DFT results

formula & case & theory & remark & average adsorption energy per hydrogen atom relative to ½ H$_2$(g), exothermic adsorption negative [eV] \\
\hline
a layer of atomic H on the Cu(100) surface & 10.2 H atoms/nm² & BEEF-vdW on rescaled rev-vdW-DF2 geometries & the same calculation in rev-vdW-DF2 missed its lab check on pure metals; metastable, as a structure with another adatom moved lies lower & 0.14 \\